Computed values

At the r²SCAN+rVV10//rev-vdW-DF2 level, Ru(Me-amd) adsorbed on Ru(0001) (Me-amd: N,N'-dimethylacetamidinate) (remark: the same calculation in rev-vdW-DF2 missed its lab check) shows a formation energy taking Ru(s), CH4(g), NH3(g) and H2(g) as the reference states of 4.46 eV.
According to RPBE//rev-vdW-DF2, adsorbed CCHCHCHC on the Si termination of C49-TiSi2(021) (indexed with a < c < b) (remark: the same calculation in rev-vdW-DF2 missed its lab check) has an E_f (vs. CH4(g), H2(g)) of 7.38 eV.
According to r²SCAN+rVV10//rev-vdW-DF2, atomic C adsorbed on Mo(321) (remark: the same calculation in rev-vdW-DF2 missed its lab check) has an E_f (vs. CH4(g), H2(g)) of 1.09 eV.
According to RPBE//rev-vdW-DF2, CHC(CF)O adsorbed on Cu(111) (remark: the same calculation in rev-vdW-DF2 missed its lab check) has a ΔE_form (ref. CH4(g), H2O(g), HF(g), H2(g)) of 8.02 eV.
According to DD-PBE0, self-trapped holes (a peroxide at charge +2) in amorphous In-Zn oxide (In:Zn = 1:2) (on atoms within a few Å of an O site at the top of the valence band, originally bonded to Zn at 1.89 Å, Zn at 2.00 Å, In at 2.17 Å, In at 2.51 Å, Fermi level at the conduction band minimum, against the perfect film) (remark: a learned potential made the glass; not checked against measurements, and a related check on crystals missed; one site in one model; includes a lasting rearrangement of the glass) has a formation energy at charge +2 of 3.40 eV.
According to optB88-vdW//rev-vdW-DF2, CHCHCH adsorbed on CoSi2(110) exposing both Co and Si atoms (remark: the same calculation in rev-vdW-DF2 missed its lab check) has an E_f (vs. CH4(g), H2(g)) of 2.13 eV.
According to optB88-vdW//rev-vdW-DF2, CH2C(O)CHC(CH2)O/Pt(111) (remark: the same calculation in rev-vdW-DF2 missed its lab check) has a formation energy referenced to gas-phase CH4, H2O and H2 of 5.36 eV.
At the optB88-vdW//rev-vdW-DF2 level, CH3N(CH3)NH adsorbed on TiN(100) exposing both N and Ti atoms (remark: the same calculation in rev-vdW-DF2 missed its lab check) shows a formation energy referenced to gas-phase CH4, NH3 and H2 of 2.10 eV.
According to optB88-vdW//rev-vdW-DF2, CHNC on the silicon-terminated IrSi(011) surface, Miller index referred to axes b < a < c (remark: the same calculation in rev-vdW-DF2 missed its lab check) has a formation energy referenced to gas-phase CH4, NH3 and H2 of 3.73 eV.
According to HISS, (O2)_i in a-In2O3 (at a site beside a void where it rests at charge 0 as a triplet O2 molecule, with O bonded to no metal, and O bonded to In at 2.54 Å, Fermi level at the conduction band minimum, against O2 gas) (remark: a learned potential made the glass; not checked against measurements, and a related check on crystals missed; without dispersion; one site in one model) has a formation energy at charge 0 of 1.02 eV, a formation energy at charge -1 of 0.08 eV and a formation energy at charge -2 of -0.25 eV.
According to RPBE//rev-vdW-DF2, Mo((CH3)3CN)2(NH) adsorbed on Mo/N-terminated β-Mo2N(001) (remark: the same calculation in rev-vdW-DF2 missed its lab check) has a formation energy taking Mo(s), CH4(g), NH3(g) and H2(g) as the reference states of 7.00 eV.
According to rev-vdW-DF2, CH3CH(CH2)OH/Rh(111) (remark: this method missed its lab check) has a formation energy referenced to gas-phase CH4, H2O and H2 of 1.83 eV.
At the optB88-vdW//rev-vdW-DF2 level, Al(C2H5)(EtCp) adsorbed on Al/Co-terminated CoAl(110) (remark: the same calculation in rev-vdW-DF2 missed its lab check; the program warned about an electronic state) shows a formation energy, ΔE_form, using solid Al, CH4 gas and H2 gas as references of 5.36 eV.
According to hybrid DFT (HSE06), substitutional N at the O site in amorphous InGaZnO4 (at an O site originally bonded to Ga at 1.88 Å, Zn at 2.06 Å, Ga at 2.15 Å, In at 2.18 Å, Fermi level at the conduction band minimum, against ½N2 and ½O2) (remark: a learned potential made the glass; not checked against measurements, and a related check on crystals missed; one site in one model; may include the glass's own relaxation) has a formation energy at charge -1 of 3.57 eV.
At the DFT (r2SCAN) level, N on O's site in amorphous In-Ga-Zn oxide (In:Ga:Zn = 2:3:1) (mean over sites, Fermi level at the conduction band minimum, against ½N2 and ½O2) (remark: a learned potential made the glass; not checked against measurements, and a related check on crystals missed) shows a formation energy at charge +1 of 5.49 eV and a formation energy at charge -1 of 3.81 eV.
At the DFT (r2SCAN) level, H_i near the SiO2/Si-strained Si0.5Ge0.5(001) interface (2.1 Å into the Si0.5Ge0.5 from interface 1, bonded to 2 Si at charge +1, bonded to 1 Si at charge -1, Fermi level at the VBM of Si0.5Ge0.5, against H2 molecules) (remark: one site in one model; includes a wider rearrangement of the stack; not checked against measurements) shows a formation energy of the defect with charge q = 0 of 1.36 eV.